Relaxed structures from a DFT study of these cases:
- H2 adsorbed on amorphous MoO3 with 4.1 OH per nm² (a model of molybdenum's native oxide), carrying the product of O-H* + Mo(NtBu)2(NMe2)2 → O-Mo(NtBu)2(NMe2)* + HNMe2
- the reaction Mo(NtBu)2(NMe2)* + H2 → MoH(NtBu)2* + HNMe2 on amorphous MoO3 with 4.1 OH per nm² (a model of molybdenum's native oxide), carrying the product of O-H* + Mo(NtBu)2(NMe2)2 → O-Mo(NtBu)2(NMe2)* + HNMe2
- the reaction Mo(NtBu)2(NMe2)* + H2 → MoH(NtBu)(NHtBu)(NMe2)* on amorphous MoO3 with 4.1 OH per nm² (a model of molybdenum's native oxide), carrying the product of O-H* + Mo(NtBu)2(NMe2)2 → O-Mo(NtBu)2(NMe2)* + HNMe2

They can include metastable forms and reference structures, such as a clean host or a free molecule. Learned potentials proposed many of the starting structures, and made any amorphous part.

A slab (C10H31Mo25N3O75), relaxed in r2SCAN+rVV10 with the first 43 atoms held:
144
Lattice="13 0 0 -6.5 11.2583 0 0 0 32.5" pbc="T T F"
O -2.151 4.494 6
O -0.95 9.185 7.229
O 8.567 1.091 7.396
Mo -2.117 4.834 7.626
O -1.539 6.527 7.747
O 6.435 5.624 7.984
O 9.152 5.327 8.115
O -0.499 4.087 8.322
O 10.257 3.019 8.43
O 5.813 8.746 8.506
O 2.169 2.164 8.592
O 3.189 4.625 8.637
Mo -1.074 8.255 8.609
O 0.763 7.199 8.722
Mo 8.963 1.84 8.828
O 2.924 8.847 8.979
O 7.749 3.328 9.081
Mo 7.602 5.463 9.164
O -2.623 8.65 9.317
O 4.824 2.537 9.488
Mo 2.947 3.269 9.6
O 0.022 9.267 9.84
O 9.829 0.616 9.915
O -0.38 1.605 9.937
O 7.693 7.056 9.885
Mo 1.635 8.255 9.87
Mo -0.291 3.282 9.985
O -5.095 9.765 10.029
O 7.378 1.193 10.089
Mo 6.277 8.704 10.109
O -2.503 11.09 10.23
Mo 6.331 2.698 10.397
O 1.331 3.843 10.587
O 6.424 4.612 10.554
O -1.199 6.78 10.633
O 5.244 7.024 10.683
O 5.21 9.742 10.908
Mo -3.538 9.984 10.949
O 9.081 5.018 10.977
O -1.529 3.874 11.064
O 2.178 7.141 11.236
O 3.85 4.557 11.278
O 2.118 9.838 11.312
O 3.038 2.061 11.473
Mo 9.031 0.249 11.624
O 9.085 2.451 11.703
Mo 4.91 5.76 11.886
O -2.709 8.589 11.982
O 5.986 2.459 12.058
Mo 9.68 4.041 12.273
Mo -1.512 7.226 12.264
O 7.087 8.254 12.34
O -4.088 10.901 12.341
O 10.338 0.192 12.657
O 0.155 7.733 12.781
O 7.56 0.521 12.857
O -2.124 5.726 12.927
O 0.84 2.024 13.013
O 6.128 5.125 13.085
O 3.911 6.665 13.078
Mo 2.749 1.68 13.153
Mo 1.944 7.044 13.212
O 11.107 3.1 13.491
O 4.603 0.758 13.558
O 8.623 4.405 13.617
O 1.472 5.546 13.813
O 3.3 3.065 13.931
Mo 6.306 1.209 13.978
Mo 7.026 8.385 14.071
Mo -0.526 2.254 14.235
O -1.931 7.919 14.469
O 2.185 8.136 14.514
O 6.613 2.888 14.61
O 5.591 9.244 14.626
O -4.593 9.26 14.665
H -2.195 10.663 14.74
O 7.153 6.731 14.82
O 2.18 0.674 14.857
O 11.939 0.72 14.887
Mo 6.801 4.8 14.895
H 2.794 9.467 15.037
O 3.253 10.307 15.348
O 6.585 0.291 15.359
O 0.071 3.217 15.511
O -2.403 10.349 15.64
O 5.373 4.924 15.749
H -0.785 4.663 15.892
Mo -2.368 8.378 16.085
O 8.05 4.653 16.226
O -1.484 5.303 16.161
Mo 4.832 10.417 16.239
Mo -4.371 10.846 16.315
H 2.946 5.223 16.448
O 10.21 2.914 16.461
O -3.476 6.79 16.562
O -6.117 10.641 16.551
Mo 9.925 4.575 16.809
H 8.686 7.075 16.949
O -0.994 8.265 17.032
H 10.697 1.428 17.07
H 1.409 4.688 17.135
O -3.805 9.255 17.149
H 7.172 2.049 17.202
C 2.274 5.331 17.3
O 4.822 9.085 17.251
O 10.913 0.513 17.401
H 1.933 6.368 17.355
O 2.586 0.759 17.56
H 6.162 3.412 17.746
H 0.199 2.519 18.036
C 6.609 2.468 18.045
H 4.896 5.769 17.991
H 0.157 11.047 18.072
N 5.577 1.538 18.46
N 3.45 3.583 18.458
O 9.898 4.677 18.486
H -0.11 2.166 18.614
C 2.984 4.944 18.604
Mo 3.701 1.889 18.775
C 4.209 5.837 18.835
C 6.119 0.261 18.902
H 7.32 2.649 18.863
H 3.893 6.877 18.932
H -1.179 10.842 19.21
H 6.813 0.398 19.74
H 1.171 4.384 19.65
H 4.732 5.539 19.745
C 2.022 5.052 19.787
H 1.65 6.075 19.866
N 3.278 1.378 20.392
H 2.529 4.789 20.716
H 0.921 0.434 21.146
H -4.357 10.414 21.221
C 1.78 0.062 21.706
C 2.887 1.125 21.751
H 1.514 2.796 21.859
H -2.022 10.937 22.041
C 2.367 2.402 22.411
H 3.148 3.164 22.434
C 4.105 0.588 22.513
H 4.904 1.33 22.52
H -5.041 11.074 22.72
H 2.055 2.195 23.437
H 3.833 0.36 23.546

A slab (C10H31Mo25N3O75), relaxed in r2SCAN+rVV10 with the first 43 atoms held:
144
Lattice="13 0 0 -6.5 11.2583 0 0 0 32.5" pbc="T T F"
O -2.151 4.494 6
O -0.95 9.185 7.229
O 8.567 1.091 7.396
Mo -2.117 4.834 7.626
O -1.539 6.527 7.747
O 6.435 5.624 7.984
O 9.152 5.327 8.115
O -0.499 4.087 8.322
O 10.257 3.019 8.43
O 5.813 8.746 8.506
O 2.169 2.164 8.592
O 3.189 4.625 8.637
Mo -1.074 8.255 8.609
O 0.763 7.199 8.722
Mo 8.963 1.84 8.828
O 2.924 8.847 8.979
O 7.749 3.328 9.081
Mo 7.602 5.463 9.164
O -2.623 8.65 9.317
O 4.824 2.537 9.488
Mo 2.947 3.269 9.6
O 0.022 9.267 9.84
O 9.829 0.616 9.915
O -0.38 1.605 9.937
O 7.693 7.056 9.885
Mo 1.635 8.255 9.87
Mo -0.291 3.282 9.985
O -5.095 9.765 10.029
O 7.378 1.193 10.089
Mo 6.277 8.704 10.109
O -2.503 11.09 10.23
Mo 6.331 2.698 10.397
O 1.331 3.843 10.587
O 6.424 4.612 10.554
O -1.199 6.78 10.633
O 5.244 7.024 10.683
O 5.21 9.742 10.908
Mo -3.538 9.984 10.949
O 9.081 5.018 10.977
O -1.529 3.874 11.064
O 2.178 7.141 11.236
O 3.85 4.557 11.278
O 2.118 9.838 11.312
O 3.04 2.061 11.475
Mo 9.031 0.249 11.624
O 9.087 2.451 11.7
Mo 4.911 5.76 11.886
O -2.709 8.589 11.983
O 5.986 2.459 12.058
Mo 9.683 4.04 12.27
Mo -1.513 7.225 12.264
O 7.09 8.258 12.335
O -4.085 10.901 12.342
O 10.339 0.191 12.656
O 0.153 7.733 12.781
O 7.563 0.524 12.86
O -2.123 5.723 12.927
O 0.842 2.017 13.014
O 6.13 5.13 13.084
O 3.909 6.662 13.079
Mo 2.753 1.681 13.156
Mo 1.943 7.039 13.212
O 11.109 3.095 13.49
O 4.603 0.762 13.564
O 8.625 4.401 13.615
O 1.466 5.54 13.805
O 3.297 3.07 13.931
Mo 6.309 1.213 13.982
Mo 7.033 8.386 14.066
Mo -0.526 2.247 14.234
O -1.934 7.917 14.472
O 2.18 8.127 14.517
O 6.615 2.892 14.609
O 5.592 9.231 14.625
O -4.593 9.273 14.655
H -2.193 10.669 14.749
O 7.179 6.731 14.812
O 2.183 0.681 14.87
O 11.938 0.712 14.883
Mo 6.819 4.806 14.892
H 2.793 9.46 15.035
O 3.254 10.3 15.342
O 6.587 0.296 15.363
O 0.071 3.207 15.512
O -2.404 10.351 15.648
O 5.393 4.936 15.75
H -0.778 4.653 15.892
Mo -2.363 8.378 16.089
O 8.066 4.65 16.224
O -1.472 5.297 16.167
Mo 4.831 10.409 16.237
Mo -4.373 10.844 16.319
H 3.028 5.3 16.352
O 10.221 2.908 16.467
O -6.12 10.633 16.547
O -3.462 6.787 16.576
Mo 9.937 4.57 16.815
H 1.46 4.741 16.938
H 8.709 7.074 16.978
O -0.985 8.27 17.031
H 10.698 1.421 17.07
O -3.81 9.247 17.144
H 7.158 2.063 17.212
C 2.307 5.389 17.164
H 1.955 6.422 17.216
O 4.818 9.077 17.249
O 10.911 0.504 17.398
O 2.571 0.745 17.581
H 6.128 3.438 17.68
H 0.176 2.489 17.991
C 6.577 2.512 18.027
H 4.897 5.794 18.011
H 0.134 11.089 18.173
N 3.406 3.62 18.374
N 5.545 1.593 18.463
O 9.906 4.673 18.492
C 2.943 4.985 18.5
H -0.068 2.158 18.613
Mo 3.664 1.942 18.754
H 7.272 2.735 18.848
C 4.159 5.867 18.809
H 3.847 6.909 18.889
C 6.086 0.342 18.972
H -1.213 10.937 19.307
H 1.061 4.438 19.428
C 1.915 5.087 19.627
H 1.556 6.115 19.705
H 6.771 0.523 19.81
H 4.621 5.561 19.75
N 3.263 1.542 20.407
H 2.361 4.799 20.58
H 0.815 1.127 21.391
H 1.197 2.849 21.526
C 2.902 1.537 21.8
H -3.88 10.646 21.824
C 1.411 1.861 21.934
H 3.56 3.58 22.121
H -2.246 11.164 22.265
C 3.194 0.141 22.364
H 4.811 2.362 22.413
C 3.75 2.586 22.528
H 1.114 1.843 22.985
H 2.922 0.096 23.421
H 3.506 2.59 23.592

A slab (C10H29Mo25N3O75), relaxed in r2SCAN+rVV10 with the first 43 atoms held:
142
Lattice="13 0 0 -6.5 11.2583 0 0 0 32.5" pbc="T T F"
O -2.151 4.494 6
O -0.95 9.185 7.229
O 8.567 1.091 7.396
Mo -2.117 4.834 7.626
O -1.539 6.527 7.747
O 6.435 5.624 7.984
O 9.152 5.327 8.115
O -0.499 4.087 8.322
O 10.257 3.019 8.43
O 5.813 8.746 8.506
O 2.169 2.164 8.592
O 3.189 4.625 8.637
Mo -1.074 8.255 8.609
O 0.763 7.199 8.722
Mo 8.963 1.84 8.828
O 2.924 8.847 8.979
O 7.749 3.328 9.081
Mo 7.602 5.463 9.164
O -2.623 8.65 9.317
O 4.824 2.537 9.488
Mo 2.947 3.269 9.6
O 0.022 9.267 9.84
O 9.829 0.616 9.915
O -0.38 1.605 9.937
O 7.693 7.056 9.885
Mo 1.635 8.255 9.87
Mo -0.291 3.282 9.985
O -5.095 9.765 10.029
O 7.378 1.193 10.089
Mo 6.277 8.704 10.109
O -2.503 11.09 10.23
Mo 6.331 2.698 10.397
O 1.331 3.843 10.587
O 6.424 4.612 10.554
O -1.199 6.78 10.633
O 5.244 7.024 10.683
O 5.21 9.742 10.908
Mo -3.538 9.984 10.949
O 9.081 5.018 10.977
O -1.529 3.874 11.064
O 2.178 7.141 11.236
O 3.85 4.557 11.278
O 2.118 9.838 11.312
O 3.041 2.062 11.476
Mo 9.029 0.25 11.624
O 9.089 2.45 11.696
Mo 4.909 5.762 11.888
O -2.712 8.586 11.984
O 5.989 2.461 12.059
Mo 9.685 4.038 12.269
Mo -1.514 7.225 12.264
O 7.095 8.257 12.326
O -4.084 10.902 12.341
O 10.339 0.19 12.652
O 0.151 7.742 12.775
O 7.566 0.531 12.869
O -2.121 5.721 12.926
O 0.848 2.017 13.026
O 6.128 5.139 13.089
O 3.901 6.659 13.08
Mo 2.757 1.682 13.157
Mo 1.934 7.03 13.206
O 11.11 3.086 13.492
O 4.61 0.757 13.562
O 8.627 4.392 13.615
O 1.443 5.522 13.765
O 3.308 3.069 13.931
Mo 6.308 1.22 13.985
Mo 7.05 8.379 14.058
Mo -0.535 2.221 14.236
O -1.928 7.905 14.474
O 2.164 8.098 14.531
O 6.588 2.907 14.617
O 5.599 9.197 14.632
O -4.583 9.281 14.638
O 11.931 0.671 14.85
O 7.23 6.726 14.8
H -2.179 10.651 14.752
O 2.202 0.678 14.873
Mo 6.823 4.81 14.897
H 2.788 9.425 15.055
O 6.587 0.315 15.373
O 3.258 10.264 15.354
O 0.044 3.146 15.548
O -2.392 10.336 15.65
O 5.409 4.99 15.766
H -0.771 4.619 15.926
Mo -2.355 8.361 16.094
O 8.067 4.638 16.23
O -1.461 5.271 16.189
Mo 4.841 10.385 16.235
H 1.611 4.671 16.336
H 3.169 5.495 16.281
Mo -4.362 10.833 16.314
O 10.216 2.891 16.462
O -6.109 10.617 16.528
O -3.449 6.764 16.578
Mo 9.938 4.551 16.822
C 2.234 5.411 16.834
H 1.722 6.376 16.815
H 8.706 7.049 16.951
O -0.977 8.243 17.035
H 10.712 1.407 17.05
O -3.807 9.227 17.135
O 4.838 9.064 17.261
O 10.947 0.498 17.385
H 6.951 2.168 17.403
O 2.562 0.727 17.588
H 5.838 3.535 17.646
C 6.343 2.71 18.139
N 3.095 3.677 18.276
C 2.496 4.995 18.284
H 4.428 5.97 18.394
O 9.906 4.642 18.5
H 0.497 4.224 18.61
N 5.369 1.813 18.732
H 6.614 0.131 18.809
Mo 3.447 2.052 18.794
H 7.022 3.107 18.906
C 3.487 5.958 18.945
H 3.076 6.97 18.939
H 0.695 5.934 19.024
C 1.176 4.954 19.057
C 5.994 0.734 19.482
H 5.242 0.084 19.928
H 3.684 5.661 19.977
H 1.348 4.681 20.099
H 6.636 1.134 20.276
N 2.874 1.7 20.406
H 0.375 0.956 20.925
H 0.449 2.722 20.983
C 0.725 1.808 21.509
C 2.244 1.734 21.7
H 2.509 3.875 21.929
H -4.214 10.833 21.885
C 2.619 0.448 22.447
H 0.222 1.796 22.478
C 2.752 2.958 22.467
H 3.7 0.385 22.578
H 3.835 2.907 22.59
H 2.146 0.431 23.43
H 2.289 2.999 23.454

A slab (C10H31Mo25N3O75), relaxed in r2SCAN+rVV10 with the first 43 atoms held:
144
Lattice="13 0 0 -6.5 11.2583 0 0 0 32.5" pbc="T T F"
O -2.151 4.494 6
O -0.95 9.185 7.229
O 8.567 1.091 7.396
Mo -2.117 4.834 7.626
O -1.539 6.527 7.747
O 6.435 5.624 7.984
O 9.152 5.327 8.115
O -0.499 4.087 8.322
O 10.257 3.019 8.43
O 5.813 8.746 8.506
O 2.169 2.164 8.592
O 3.189 4.625 8.637
Mo -1.074 8.255 8.609
O 0.763 7.199 8.722
Mo 8.963 1.84 8.828
O 2.924 8.847 8.979
O 7.749 3.328 9.081
Mo 7.602 5.463 9.164
O -2.623 8.65 9.317
O 4.824 2.537 9.488
Mo 2.947 3.269 9.6
O 0.022 9.267 9.84
O 9.829 0.616 9.915
O -0.38 1.605 9.937
O 7.693 7.056 9.885
Mo 1.635 8.255 9.87
Mo -0.291 3.282 9.985
O -5.095 9.765 10.029
O 7.378 1.193 10.089
Mo 6.277 8.704 10.109
O -2.503 11.09 10.23
Mo 6.331 2.698 10.397
O 1.331 3.843 10.587
O 6.424 4.612 10.554
O -1.199 6.78 10.633
O 5.244 7.024 10.683
O 5.21 9.742 10.908
Mo -3.538 9.984 10.949
O 9.081 5.018 10.977
O -1.529 3.874 11.064
O 2.178 7.141 11.236
O 3.85 4.557 11.278
O 2.118 9.838 11.312
O 3.044 2.062 11.478
Mo 9.032 0.249 11.623
O 9.09 2.45 11.695
Mo 4.91 5.761 11.887
O -2.71 8.587 11.986
O 5.99 2.462 12.06
Mo 9.684 4.038 12.27
Mo -1.514 7.224 12.264
O 7.09 8.254 12.324
O -4.084 10.903 12.34
O 10.34 0.189 12.653
O 0.152 7.739 12.776
O 7.568 0.533 12.863
O -2.124 5.721 12.927
O 0.854 2.023 13.028
O 6.127 5.136 13.09
O 3.902 6.658 13.079
Mo 2.763 1.684 13.161
Mo 1.937 7.032 13.204
O 11.112 3.086 13.487
O 4.613 0.755 13.557
O 8.626 4.388 13.619
O 1.449 5.526 13.774
O 3.316 3.074 13.93
Mo 6.31 1.22 13.98
Mo 7.059 8.372 14.058
Mo -0.531 2.225 14.233
O -1.923 7.901 14.478
O 2.171 8.104 14.525
O 6.584 2.905 14.617
O -4.569 9.265 14.625
O 5.612 9.185 14.65
H -2.177 10.64 14.75
O 11.942 0.675 14.841
O 7.24 6.714 14.8
O 2.219 0.689 14.88
Mo 6.819 4.81 14.9
H 2.825 9.431 15.047
O 6.595 0.31 15.364
O 3.293 10.261 15.362
O 0.043 3.151 15.55
O -2.379 10.33 15.652
O 5.401 4.992 15.765
H -0.786 4.607 15.896
Mo -2.356 8.356 16.097
O 8.057 4.632 16.241
O -1.465 5.266 16.173
H 3.144 5.316 16.271
Mo 4.873 10.391 16.252
Mo -4.342 10.846 16.327
O 10.209 2.892 16.433
H 1.508 4.671 16.422
O -6.107 10.622 16.531
H 1.785 6.415 16.584
O -3.451 6.754 16.574
Mo 9.934 4.548 16.81
C 2.196 5.425 16.796
H 8.7 7.04 16.935
H 10.702 1.42 17.022
O -0.981 8.236 17.047
O -3.799 9.218 17.139
H 6.588 2.416 17.287
O 4.852 9.085 17.301
O 10.948 0.52 17.374
O 2.574 0.683 17.607
H 5.88 0.138 17.716
H 5.642 3.773 17.948
C 6.02 2.775 18.154
C 2.384 5.281 18.305
H 4.395 6.088 18.291
N 4.928 1.864 18.436
O 9.926 4.623 18.491
C 5.4 0.504 18.631
N 2.829 3.929 18.587
H 3.131 7.27 18.634
H 0.305 4.777 18.665
C 3.454 6.244 18.819
H 0.68 6.493 18.829
H -1.922 11.084 18.869
Mo 3.097 2.302 18.968
H 6.713 2.823 19.005
C 1.051 5.486 19.03
H 6.553 10.868 19.091
H 6.132 0.46 19.447
H -4.05 10.476 19.652
N 1.46 1.773 19.912
H 3.617 6.109 19.889
H 12.03 0.628 20.105
H 0.768 2.503 20.051
H 1.172 5.361 20.108
C 6.369 11.188 20.116
H 3.75 2.691 20.479
C 1.122 0.586 20.701
H 6.084 10.316 20.709
C -4.208 10.864 20.66
H 3.21 0.086 21.016
H -4.406 10.012 21.312
C 0.867 1.027 22.146
H 0.038 1.737 22.19
H 1.755 1.506 22.561
H 0.608 0.166 22.767
